formula; method; remark; log10 of the forward rate constant in site⁻¹ s⁻¹ at 200 °C and unit coverages; log10 of the forward rate constant in site⁻¹ s⁻¹ at 300 °C and unit coverages; log10 of the forward rate constant in site⁻¹ s⁻¹ at 400 °C and unit coverages; base-10 logarithm of the per-site reverse rate constant in s⁻¹ at 300 °C and unit coverages
the reaction Pt(CH3)3(Cp)* + H* → Pt(CH3)3* + CpH* on Si-terminated PtSi(011) (axes b < a < c); harmonic transition-state theory on optB88-vdW//rev-vdW-DF2; "the same calculation in rev-vdW-DF2 missed its lab check on barriers; the path may rise further; a much lower path may exist; only an estimate, as no saddle converged"; -1.2; 1.0; 2.6; -17.2